Computed values

[r2SCAN] hexagonal ordered In0.5Al0.5Ag3 in P-6m2: electronic density of states near the Fermi level (within about 0.2 eV) = 0.291 states/eV per atom
[PBEsol] monoclinic ordered NaInS1.5Te0.5 in C2: density = 3.653 g/cm^3, avg. NN distance rNN = 2.573 Å, unit-cell edge length a = 12.00 Å, b = 6.557 Å, c-axis lattice parameter = 6.769 Å, lattice angle β of the conventional cell = 121.5 °
[PBEsol] orthorhombic ordered Mn2FeSi2.5Ge0.5 in Imm2: E_form = -0.32 eV per atom
[PET-MAD-S 1.6 (machine-learned potential)] monoclinic ordered CuBS0.5Te1.5 in C2: elastic Debye temperature θD = 334.1 K
[SevenNet-l3i5 (machine-learned potential)] rhombohedral YCuOS in R-3m: E_form = -2.03 eV per atom
[rev-vdW-DF2] tetragonal ScRhPtSn in I-4m2: electronic density of states near the Fermi level (within about 0.2 eV) = 0.377 states/eV per atom, mean Fermi speed = 2.987 10⁵ m/s
[r2SCAN] triclinic BaGe2O5 in P-1: volume = 12.4 Å³ per atom
[PET-OMAD-S (machine-learned potential)] orthorhombic CuSi2P3 in Imm2: E_form = -0.24 eV per atom